Calculated properties

Compound & Symmetry & Theory & Result \\
\hline
rhombohedral MnIn$_2$HfO$_6$ & R3 & r2SCAN+U & mean Bader charge on manganese atoms 1.54 e; mean Bader charge on indium atoms 1.96 e; mean Bader charge on hafnium atoms 2.69 e; mean Bader charge on oxygen atoms -1.36 e \\
tetragonal Ba$_2$IrAuGe & P4/nmm & r2SCAN & interband contribution to ε$_2$ at 0.5 eV 49; interband contribution to ε$_2$ at 0.75 eV 34; interband contribution to ε$_2$ at 1 eV 20; interband contribution to ε$_2$ at 1.25 eV 16; interband contribution to ε$_2$ at 1.5 eV 13; interband contribution to ε$_2$ at 2 eV 10 \\
tetragonal Ni$_6$IrPt & P4/mmm & r2SCAN & T$_C$ 739 K; mean-field transition temperature T$_{MF}$ 987 K; asymptotic Curie temperature 936 K; magnon bandwidth 1230 meV \\
Hf3Pd12In & P4/mmm & r2SCAN & formation energy from the elements -0.81 eV/atom \\
Ni2Pt5Cu2 & C2/m & r2SCAN & Ni-projected spin moment magnitude from a calculation with spin-orbit coupling 0.93 μ_B; net spin magnetic moment including spin–orbit interaction 2.92 μB per formula unit \\
B1 CdS & - & r2SCAN shifted to the HSE06 gap & direct optical absorption coefficient α at λ = 589 nm 0.00 per μm; maximum theoretical PV efficiency for a 0.5-micrometer-thick absorber (direct absorption only) 2.4 % \\
tetragonal Sr$_2$Au$_4$Ga$_3$Bi & P-4m2 & r2SCAN & interband contribution to ε$_2$ at 0.5 eV 80; interband contribution to ε$_2$ at 0.75 eV 44; interband contribution to ε$_2$ at 1 eV 32; interband contribution to ε$_2$ at 1.25 eV 24; interband contribution to ε$_2$ at 1.5 eV 19; interband contribution to ε$_2$ at 2 eV 16 \\
orthorhombic MgZr$_2$ & Cmcm & r2SCAN & (ρλ)_max (worst transport axis) 47.6 ×10⁻¹⁶ Ω m² \\
tetragonal Ti$_2$TaPb & P4/mmm & r2SCAN & plasma energy 3.84 eV; square root of the mean-square Fermi velocity 4.18 ×10⁵ m/s; ρ$_0$ × λ 14.5 ×10⁻¹⁶ Ω m²; lowest free-carrier plasma energy 3.74 eV; largest principal value of ω$_p$ 3.89 eV; best-axis ρλ 13.1 ×10⁻¹⁶ Ω m² \\
IrGaAl4 & I41/amd & r2SCAN & real part of the dielectric constant at a wavelength of 633 nm -1.1; imaginary relative permittivity (2nk) at 633 nm 8.4 \\
rhombohedral MgIrF$_6$ & R-3 & r2SCAN & mean atomic spin moment of iridium including its induced spin density 1 μ_B \\
monoclinic Ca$_3$AsP & C2/c & r2SCAN+rVV10 & EFG V$_{zz}$ (P) 2.07 ×10²¹ V/m²; EFG asymmetry parameter η at the P site 0.57 \\
rhombohedral Rh$_4$CuAl$_3$ & R-3m & r2SCAN & Rh 4d partial density of states at the Fermi level per eV per Rh atom 0.47; Cu 3d partial density of states at the Fermi level per eV per Cu atom 0.31; Al 3p partial density of states at the Fermi level per eV per Al atom 0.11 \\
rhombohedral Y(HCO$_2$)$_3$ & R3m & r2SCAN & bulk modulus K 91 GPa \\
Mo2C & Pnnm & r2SCAN & plasma energy 5.97 eV; square root of the mean-square Fermi velocity 5.47 ×10⁵ m/s; ρ$_0$ × λ 7.99 ×10⁻¹⁶ Ω m²; lowest free-carrier plasma energy 5.17 eV; largest principal value of ω$_p$ 6.99 eV; best-axis ρλ 6.01 ×10⁻¹⁶ Ω m² \\
trigonal NiIrAsO$_6$ & P-31c & r2SCAN+U & 3d orbital population per Ni atom (occupied states) 8.2; DOS-weighted average of E − E$_F$ over occupied Ni 3d states -3.76 eV; 5d orbital population per Ir atom (occupied states) 6.4; DOS-weighted average of E − E$_F$ over occupied Ir 5d states -4.30 eV; 4s orbital population per As atom (occupied states) 0.7; DOS-weighted average of E − E$_F$ over occupied As 4s states -10.30 eV \\